With r2SCAN meta-GGA, we obtain for SnSi7C8 (Pm) (+4.5% shear strain between [010] and [001]) a theoretical energy gap of 1.76 eV.

Calculations on O6SnSr2Ti (P4/mmm, #123) (P4/mmm order with 33% unlike pairs) with r²SCAN0 yield a theoretical energy gap of 4.53 eV.

With HSE06@PBE, we obtain for GeSiC2 (P-6m2) a theoretical energy gap of 2.10 eV.

Calculations on NbSi4W (I41/amd, #141) with WC yield a theoretical energy gap of 0.00 eV.